{"compound": "(100)-oriented Si substrate (2×1, every dimer atom bonded to one H) relative to an amorphous SiO₂ substrate (4.1 OH/nm²)", "system": "initial uptake of MoO2Br2 with no inhibitor, partial pressure of the precursor: 10 Pa", "method": "transition-state theory on r2SCAN+rVV10 (no better than guessing on published processes)", "remark": "this method missed its lab check on sticking probabilities; first steps on ideal surfaces, not a film's selectivity; one patch of a glass that a learned potential made; the limits are for a further step that takes 1 s or no time; the slab has a lower form; this approach missed its lab check on selectivity", "decadic logarithm of the rate of uptake on H-terminated Si normalised to that on SiO₂ (lower bound, 250 °C)": -7.8, "decadic logarithm of the rate of uptake on H-terminated Si normalised to that on SiO₂ (lower bound, 400 °C)": -6.1, "decadic logarithm of the rate of uptake on H-terminated Si normalised to that on SiO₂ (lower bound, 550 °C)": -6.5, "upper limit on the base-10 logarithm of the ratio of precursor uptake rates on hydrogen-passivated silicon versus SiO₂ at 250 °C": -3.9, "upper limit on the base-10 logarithm of the ratio of precursor uptake rates on hydrogen-passivated silicon versus SiO₂ at 400 °C": -2.9, "upper limit on the base-10 logarithm of the ratio of precursor uptake rates on hydrogen-passivated silicon versus SiO₂ at 550 °C": -2.3}